Computed values

| compound | symmetry | theory | remark | result |
|---|---|---|---|---|
| ThRu2Si2 | I4/mmm | r2SCAN | - | width of the hyperbolic range of photon energy 0.00 eV; chroma C* 4; lightness L* 73; redness a* 0.00; yellowness b* 4; least plasma energy over polarisations 3.61 eV |
| Tl2SeBr4 | I4/mmm | HSEsol | - | electronic permittivity 4.64; lowest optical vibration at Γ 20 cm⁻¹; highest vibration at Γ, with the longitudinal shift 211 cm⁻¹ |
| ordered Cd0.75Zn0.25Se | P-43m | r2SCAN+rVV10 | - | calculated least direct gap 1.17 eV |
| AgGaHg2S4 | I-42m | r2SCAN | - | electronic permittivity by r2SCAN 7.91 |
| ordered Mg0.4Cd0.2Zn0.4S | I-4m2 | HSE06 | - | calculated band gap 3.4 eV |
| Si8Te7S | R3m | r2SCAN+rVV10 | without scattering by electrons | lattice thermal conductivity along a at 300 K by the Boltzmann equation in r2SCAN 3.12 W/(m K); lattice thermal conductivity along b at 300 K by the Boltzmann equation in r2SCAN 3.12 W/(m K); lattice thermal conductivity along c at 300 K by the Boltzmann equation in r2SCAN 2.48 W/(m K); mean lattice thermal conductivity with one isotope of each element at 300 K by the Boltzmann equation in r2SCAN 2.93 W/(m K); lattice thermal conductivity in its best direction at 300 K by the Boltzmann equation in r2SCAN 3.12 W/(m K) |
| CuGe12P3Si16 | P1 | HSE06 with spin-orbit coupling where it matters, averaged at 300 K, over all directions | - | mean hole mass in HSE06 0.37 mₑ |
| Pb6Se5 | C2/m | r2SCAN+rVV10 | - | density 8.28 g/cm³; energy above competing phases 110 meV/atom; cohesive energy 3.42 eV/atom; states at Fermi level 0.08 per eV per atom |